Calculated properties

| compound | symmetry | method | largest atomic moment [μB] | magnetisation [T] | lead of parallel spins over the best other order [meV per magnetic atom] |
|---|---|---|---|---|---|
| Mn₃FeGaS₆ | P3m1, #156 | DFT-r2SCAN | 4.30 | 0.00 | -161 |